{"formula": "orthorhombic Sn₈CuNi", "sg": "C222", "xc": "DFT-r2SCAN", "volume [Å³ per atom]": 23.3}
{"formula": "rhombohedral AlGa₄P₅", "sg": "R3m", "xc": "DFT (LDA)", "lattice constant a [Å]": 3.822, "lattice constant c [Å]": 46.81, "density [g/cm³]": 3.876, "mean distance to the nearest neighbour [Å]": 2.338, "shortest distance from Ga to its first shell of neighbours [Å]": 2.335, "longest distance from Ga to its first shell of neighbours [Å]": 2.342}
{"formula": "monoclinic AlIn₅N₄P₂", "sg": "Cm", "case": "+1.2% uniaxial strain along [100]", "xc": "DFT-PBE", "longest distance from Al to its first shell of neighbours [Å]": 2.041, "mean transverse strain [%]": -0.351}
{"formula": "rhombohedral Al₂AsSb", "sg": "R3m", "case": "+2% biaxial strain in the (11-20) plane", "xc": "DFT-PBE", "volume [Å³ per atom]": 27.6}
{"formula": "tetragonal Ni₂Co₂RuSi₁₀", "sg": "I4mm", "case": "-2.25% biaxial strain in the (001) plane", "xc": "DFT-PBEsol", "density of states within about 0.4 eV of the Fermi level [states/eV per atom]": 0.282, "energy relative to the unstrained cell [meV/atom]": 7.730, "mean in-plane stress, positive in tension [GPa]": -4.265}
{"formula": "orthorhombic GaInN₂", "sg": "Pmc2₁", "case": "-1.5% uniaxial strain along [001]", "xc": "DFT-PBE", "longest distance from In to its first shell of neighbours [Å]": 2.181}
{"formula": "orthorhombic Ga₂NiLa", "sg": "Cmmm", "case": "+2.4% uniaxial strain along [010]", "xc": "DFT-PBE", "lattice constant a [Å]": 4.248, "lattice constant b [Å]": 18.15, "lattice constant c [Å]": 4.215, "density [g/cm³]": 6.887, "mean distance to the nearest neighbour [Å]": 2.670, "shortest distance from Ga to its first shell of neighbours [Å]": 2.478}
{"formula": "Cs2Tl2I3Cl3", "sg": "R3m", "case": "-0.5% biaxial strain in the (0001) plane", "xc": "DFT-PBE", "calculated smallest direct gap [eV]": 0.930}
{"formula": "Cr2AlTaSe6", "sg": "R3", "xc": "DFT-PBEsol", "magnetic moment [μB per atom]": 0.43}
{"formula": "Co2PtPd2Ni3", "sg": "Pmm2", "xc": "DFT-PBEsol", "density of states within about 0.2 eV of the Fermi level [states/eV per atom]": 1.442, "spin polarisation near the Fermi level [%]": -73.75, "largest spin moment on one atom [μB]": 1.870}
{"formula": "monoclinic Al₂GaN₃", "sg": "Cm", "case": "-1% biaxial strain in the (001) plane", "xc": "DFT-PBE", "electron effective mass [electron masses]": 0.26}
{"formula": "rhombohedral GaInSeTe", "sg": "R3m", "case": "+3% biaxial strain in the (0001) plane", "xc": "PBE+D3(BJ)", "volume [Å³ per atom]": 30.7}
{"formula": "Cu2CdSn", "sg": "P-6m2", "case": "-1.2% biaxial strain in the (11-20) plane", "xc": "PET-OMat-S (machine-learned potential)", "energy relative to the unstrained cell [meV/atom]": 0.889, "mean in-plane stress, positive in tension [GPa]": -0.718}
{"formula": "monoclinic Al₃GaO₆", "sg": "Cm", "xc": "PW91", "electron effective mass [electron masses]": 0.34}
{"formula": "hexagonal RuZrSi", "sg": "P6̄2m", "case": "+4.5% shear strain between [1-100] and [11-20]", "xc": "WC", "density of states within about 0.2 eV of the Fermi level [states/eV per atom]": 0.451}
{"formula": "orthorhombic Mg₃PAs", "sg": "Pmm2", "case": "-1.5% biaxial strain in the (010) plane", "xc": "DFT (LDA)", "volume [Å³ per atom]": 22.1}
{"formula": "ScBi2FeO6", "sg": "R3", "case": "+2.25% biaxial strain in the (0001) plane", "xc": "DFT-PBEsol", "remark": "not the ground state", "largest spin moment on one atom [μB]": 3.691, "energy relative to the unstrained cell [meV/atom]": 11.38, "mean in-plane stress, positive in tension [GPa]": 6.111}
{"formula": "hexagonal TiSiO₄ (titanium orthosilicate)", "sg": "P6̄m2", "xc": "DFT-r2SCAN", "remark": "doubtful", "electron effective mass [electron masses]": 6.56}
{"formula": "CdS", "sg": "P63mc", "case": "-0.5% biaxial strain in the (10-10) plane", "xc": "DFT-PBE", "hole mass (harmonic mean over directions) [m_e]": 0.310, "energy relative to the unstrained cell [meV/atom]": 0.456, "mean in-plane stress, positive in tension [GPa]": -0.388, "experiment": "unstrained CdS (wurtzite, P63mc): hole mass = 0.8 m_e"}
{"formula": "tetragonal YNaGe₂O₆", "sg": "P4/mmm", "xc": "SevenNet-l3i5 (machine-learned potential)", "volume [Å³ per atom]": 10.8}
{"formula": "trigonal AlInN₂", "sg": "P3m1", "case": "-1% biaxial strain in the (11-20) plane", "xc": "DFT-PBEsol", "remark": "without LO-TO splitting", "highest zone-center phonon [cm⁻¹]": 721}
{"formula": "hexagonal WTiGe", "sg": "P6̄2m", "case": "+0.5% biaxial strain in the (11-20) plane", "xc": "MACE-MPA-0 (machine-learned potential)", "volume [Å³ per atom]": 15.9}
{"formula": "sulvanite-type copper tantalum selenide", "xc": "rSCAN", "volume [Å³ per atom]": 22.8}
{"formula": "trigonal Ni₂Ir₃Cu", "sg": "P3m1", "xc": "PET-OMat-S (machine-learned potential)", "volume [Å³ per atom]": 13.2}
{"formula": "orthorhombic Cu₂CoSnS₄ (copper cobalt tin sulphide)", "sg": "Fmm2", "case": "+3% uniaxial strain along [001]", "xc": "SevenNet-0 (machine-learned potential)", "energy relative to the unstrained cell [meV/atom]": 1.913, "uniaxial stress, positive in tension [GPa]": 1.075}
{"formula": "trigonal PbSi₂C₃", "sg": "P3m1", "case": "at 6 GPa", "xc": "DFT-PBEsol", "remark": "without LO-TO splitting", "highest zone-center phonon [cm⁻¹]": 903}
{"formula": "orthorhombic SiGe", "sg": "Imm2", "case": "-1.5% biaxial strain in the (100) plane", "xc": "Tersoff (force field)", "lowest optical phonon at the zone centre (negative if imaginary) [cm⁻¹]": 152.7}
{"formula": "SnP₂S₆", "case": "2D form, +4% biaxial strain in its plane", "xc": "DFT-PBE", "energy relative to the unstrained cell [meV/atom]": 15.19, "mean in-plane stress, positive in tension [N/m]": 1.638}
{"formula": "orthorhombic AlInSc₂N₄", "sg": "Pmmm", "xc": "GW (G0W0@PBE)", "calculated smallest direct gap [eV]": 1.879}
{"formula": "hexagonal B₄N₃As", "sg": "P6̄m2", "case": "on the lattice of B4N3P", "xc": "DFT (LDA)", "electron effective mass [electron masses]": 0.10}
{"formula": "trigonal W₃TaS₇Se", "sg": "P3m1", "case": "+1.5% biaxial strain in the (0001) plane", "xc": "PBE+D3(BJ)", "volume [Å³ per atom]": 18.5}
{"formula": "rhombohedral AuTlNP", "sg": "R3m", "case": "at 3 GPa", "xc": "DFT-PBE", "volume [Å³ per atom]": 19.7}